At the LDA level, Sn<sub>Al</sub> (site 2 of 3) in orthorhombic Al<sub>3</sub>P<sub>2</sub>As in Cmc2<sub>1</sub> (1 in 36) (remark: doubtful: it includes the strain energy of another functional's geometry) shows a substitutional energy of 2.08 eV.
At the optB88-vdW level, the (100) face of tetragonal CaRb<sub>2</sub>Cl<sub>2</sub>I<sub>2</sub> in I4/mmm (10.6 Å film) shows a calculated E<sub>g</sub> (direct) of 3.916 eV.
At the PBEsol level, the (0001) face of trigonal Pt<sub>2</sub>Nb<sub>3</sub>Ti<sub>4</sub> in P-3m1 (8.4 Å film) shows a specific surface energy of 3.80 J m⁻².
At the PBEsol level, Cd5Hg7S12 in Pm shows an E<sub>form</sub> of -0.35 eV per atom.
According to DD-RSH-CAM, Ge<sub>P</sub> in trigonal CrLaP<sub>2</sub>O<sub>8</sub> in P-3 (1 in 6) has a calculated largest spacing between adjacent energy levels near the Fermi level of 5.704 eV, a calculated electronic gap between occupied and empty levels of 2.279 eV, a net spin magnetization integrated over the cell of 8 μ_B and a max. atomic spin moment m<sub>s</sub> of 2.595 μ_B.
According to r2SCAN+rVV10, a neutral Ti vacancy (6-fold site) in Ti3AlN2 in P63/mmc (48-atom cell) has a near-Fermi-level density of states (DOS, window half-width ≈ 0.4 eV) of 0.431 states/eV per atom.
At the PBEsol level, tetragonal CuPtCo in I4mm shows a near-Fermi-level density of states (DOS, window half-width ≈ 0.2 eV) of 0.916 states/eV per atom, a mean carrier speed at the Fermi energy of 3.377 10⁵ m/s, a spin polarization P close to the Fermi level of -61.30 %, a Voigt–Reuss–Hill shear modulus of 95.95 GPa, a Young's modulus E in the Hill approximation of 251.1 GPa and an elastic modulus C<sub>11</sub> of 384.0 GPa.
According to PBEsol, the (11-20) face of hexagonal SnNiMn in P6<sub>3</sub>/mmc (4.3 Å film) has a work function of 4.57 eV.
According to r²SCAN, the (010) face of monoclinic Ga<sub>4</sub>InP<sub>4</sub>As in Cm (5.9 Å film) has an ionization potential (IP) of 5.53 eV.
According to r²SCAN, the (10-10) surface of Sc4IrCu2Zn in R-3m (6.6 Å film) has a near-Fermi-level density of states (DOS, window half-width ≈ 0.2 eV) of 0.733 states/eV per atom.
According to mBEEF, Br substituting for Se (site 7 of 7) in Pt3ZrTeSe7 in P3m1 (1 in 21) has a near-Fermi-level density of states (DOS, window half-width ≈ 0.4 eV) of 0.278 states/eV per atom.
According to HSE06, the (11-20) face of trigonal BiIn<sub>5</sub>Ag<sub>2</sub>Ni<sub>2</sub> in P3m1 (9.0 Å film) has a near-Fermi-level density of states (DOS, window half-width ≈ 0.2 eV) of 0.354 states/eV per atom.
At the HSE06 level, the (100) face of tetragonal Al<sub>2</sub>SrTe<sub>4</sub> in I422 (16.4 Å film) shows a mean distance to the closest neighbouring atom of 2.741 Å, a geometric slab thickness excluding atomic radii of 15.53 Å and a shortest interatomic contact of 2.614 Å.
At the r2SCAN+rVV10 level, NaMg2AlS4 in I-42m shows an E<sub>form</sub> of -1.57 eV per atom.
At the r²SCAN level, the (001) face of cubic CuCo<sub>4</sub>Se<sub>8</sub> in F-43m (4.9 Å film) shows a specific surface energy of 0.45 J m⁻².
At the HSE06 level, the (101) face of tetragonal Ga<sub>10</sub>PdSr<sub>2</sub> in I4/mmm (12.9 Å film) (remark: doubtful) shows a near-Fermi-level density of states (DOS, window half-width ≈ 0.2 eV) of 0.261 states/eV per atom.
According to PBEsol, ScMnNi3Cu3 in R3 has a mean atomic volume of 12.4 Å^3/atom.
According to GAM, orthorhombic Pd<sub>4</sub>SrSi in Pmma has a near-Fermi-level density of states (DOS, window half-width ≈ 0.4 eV) of 0.337 states/eV per atom.
According to HSE06, Hf<sub>Ru</sub><sup>×</sup> in cubic Ru<sub>3</sub>HfC in Pm-3m (40-atom cell) has a near-Fermi-level density of states (DOS, window half-width ≈ 0.4 eV) of 0.255 states/eV per atom.
At the AM05 level, tetragonal GaZn<sub>2</sub>Pd<sub>4</sub>Mg in P4/mmm shows a near-Fermi-level density of states (DOS, window half-width ≈ 0.4 eV) of 0.308 states/eV per atom.
At the PBEsol level, tetragonal NiY<sub>5</sub>Te<sub>4</sub> in I4/m shows a mean atomic volume of 27.0 Å^3/atom.
According to HSE06, Se<sub>As</sub><sup>×</sup> (site 3 of 3) in monoclinic Sc<sub>6</sub>As<sub>5</sub>Se in C2/m (36-atom cell) has a near-Fermi-level density of states (DOS, window half-width ≈ 0.4 eV) of 0.204 states/eV per atom.
At the r²SCAN level, a neutral Se vacancy (site 1 of 7) in Pb6Sn2Se7Te in Pm (32-atom cell, from the pure elements) shows an E<sub>f</sub> of 2.60 eV.
At the SOGGA level, V<sub>Ni</sub><sup>×</sup> (13-fold site) in hexagonal Zn<sub>2</sub>Ni<sub>6</sub>Ge in P-62m (27-atom cell) shows a near-Fermi-level density of states (DOS, window half-width ≈ 0.4 eV) of 0.901 states/eV per atom.
At the WC level, monoclinic Cs<sub>2</sub>SiH<sub>2</sub>F<sub>4</sub> in C2/m (remark: doubtful: it includes the strain energy of another functional's geometry) shows an E<sub>form</sub> of -2.18 eV per atom.
At the HSE06 level, B<sub>C</sub> in monoclinic LiCO<sub>2</sub> in P2<sub>1</sub>/c (1 in 8) shows a calculated electronic gap between occupied and empty levels of 2.394 eV, a net spin magnetization integrated over the cell of 1 μ_B and a max. atomic spin moment m<sub>s</sub> of 0.208 μ_B.
At the AM05 level, the (100) surface of LaRhAsO in P4/nmm (8.2 Å film) shows a work function of 3.28 eV.
According to PBEsol, the (110) surface of NbAu4Ag in P4/mmm (8.1 Å film) has a specific surface energy of 1.50 J m⁻².
At the PBEsol level, a neutral Ni vacancy (next to 4 Ga and 8 Ni) in PtNi5Ga2 in I4/mmm (32-atom cell) shows a near-Fermi-level density of states (DOS, window half-width ≈ 0.4 eV) of 0.998 states/eV per atom, a spin polarization P close to the Fermi level of -26.07 %, a net spin magnetization integrated over the cell of 5.46 μ_B and a max. atomic spin moment m<sub>s</sub> of 0.399 μ_B.
At the r²SCAN level, the (11-20) face of rhombohedral CrFrSe<sub>2</sub> in R-3m (7.7 Å film) shows a mean distance to the closest neighbouring atom of 2.764 Å, a geometric slab thickness excluding atomic radii of 7.360 Å and a shortest interatomic contact of 2.413 Å.
According to PBEsol+U, a neutral Ba vacancy in BaZnCr2O8 in R-3 (48-atom cell) has a net spin magnetization integrated over the cell of 1.999 μ_B and a max. atomic spin moment m<sub>s</sub> of 0.110 μ_B.
According to PET-OMat-S (machine-learned potential), orthorhombic Pt<sub>3</sub>Co<sub>2</sub> in Fmmm has a Voigt–Reuss–Hill shear modulus of 90.91 GPa, a Young's modulus E in the Hill approximation of 233.6 GPa, a ν<sub>VRH</sub> of 0.285, a polycrystalline longitudinal elastic wave velocity v<sub>l</sub> of 4.239 km/s, a transverse wave speed c<sub>T</sub> in a polycrystalline solid of 2.326 km/s and an elastic-constant Debye temperature T<sub>D</sub> of 321.1 K.